Computed values

Formula & Case & Method & Result \\
\hline
aqueous [VCl2(H2O)4] & octahedral, quartet & B3LYP-D4/C-PCM with no outer waters & bond distance between V and Cl 2.475 Å; bond length R(V–OH₂) 2.182 Å \\
VO$_{2}$Cl(OH)⁻ (aq) & tetrahedral geometry, singlet state & B3LYP-D4/C-PCM with no outer waters & bond distance between V and Cl 2.257 Å; vanadium–oxo bond distance 1.622 Å; V–O distance to the hydroxido ligand 1.808 Å \\